InGaZnO4 (amorphous, 6.9 surface OH per nm²), surface Ga atom (bonded to H and 3 O; 1.0 Å below the adsorbate-free surface's top heavy atom) beside reacted SiH(NMe2)3 (split into C6H18N3Si (on O) and H (on Ga)), coverage 0.86 per nm² by r²SCAN+rVV10 (remark: one small patch, and a learned potential made the glass; the surface is metastable, as it has a lower form; other products may be lower) -> d(Ga–H) 1.55 Å, min. Ga-O bond distance 1.84 Å, maximum Ga–O bond length 1.93 Å